Crystal  Space group  Case  Functional  Result
pre-perovskite PbTiO3  I4/m  Co atom occupying a Ti lattice site  r2SCAN, against HSE06's band edges  donor ionization energy 2.83 eV; acceptor transition level relative to the valence band maximum 1.13 eV; trap depth of the deepest defect level, relative to the nearest band edge 1.29 eV
Ag2CdSiTeS3  Cm  Sb atom occupying a Te lattice site  r2SCAN, against HSE06's band edges  donor ionization energy 1.40 eV; trap depth of the deepest defect level, relative to the nearest band edge 0.56 eV; acceptor transition level relative to the valence band maximum 0.93 eV; classical carrier capture barrier ΔE_b 0.54 eV; photon energy at the acceptor emission maximum 0.71 eV
ZnGaAlO4  Imma  Ag atom occupying a Zn lattice site  r2SCAN, against HSE06's band edges  donor ionization energy 3.83 eV; acceptor transition level relative to the valence band maximum 2.47 eV; trap depth of the deepest defect level, relative to the nearest band edge 2.47 eV
Lu2Mo4O15  P21/c  Cl interstitial  r2SCAN, against HSE06's band edges  donor ionization energy 2.84 eV; acceptor transition level relative to the valence band maximum 1.93 eV; trap depth of the deepest defect level, relative to the nearest band edge 1.93 eV
Bi2Mo3O12  P21/c  Au atom occupying a Bi lattice site  r2SCAN, against HSE06's band edges  donor ionization energy 2.77 eV; acceptor transition level relative to the valence band maximum 1.75 eV; trap depth of the deepest defect level, relative to the nearest band edge 1.79 eV
ordered In0.75Al0.25As  P-43m  Cr atom occupying an In lattice site  r2SCAN+rVV10, against HSE06's band edges  donor ionization energy 0.73 eV; acceptor transition level relative to the valence band maximum 0.73 eV; trap depth of the deepest defect level, relative to the nearest band edge 0.31 eV; peak emission energy E_em of the defect 0.52 eV; classical carrier capture barrier ΔE_b 0.34 eV
Zn2SiO4  Pbca  Rh atom occupying a Si lattice site  r2SCAN, against HSE06's band edges  donor ionization energy 2.36 eV; acceptor transition level relative to the valence band maximum 3.23 eV; trap depth of the deepest defect level, relative to the nearest band edge 2.29 eV
InGa7Sb8  F-43m  interstitial Cl  r2SCAN+rVV10, against HSE06's band edges  donor ionization energy 0.33 eV; acceptor transition level relative to the valence band maximum 0.29 eV; trap depth of the deepest defect level, relative to the nearest band edge 0.29 eV